Computed values

Calculations on the band of the symmetric Ga-C stretch of CH3 bonded to Ga (one mode per cell) at the reacting site after the step Hf-O-H* + GaMe3 → Hf-O-GaMe2* + CH4 (earlier: HfCl4 binds at O-H and loses Cl as HCl, then H2O replaces the grafted group's Cl with OH, releasing HCl (three times)) on α-cristobalite SiO2(101) with 4.9 single silanols per nm² (1.6 nm² cell) with GGA-PBEsol (remark: not checked against measurements; the product may have lower forms; rough, from few k-points) yield an infrared intensity (per cell, summed over both in-plane directions) of 19 km/mol.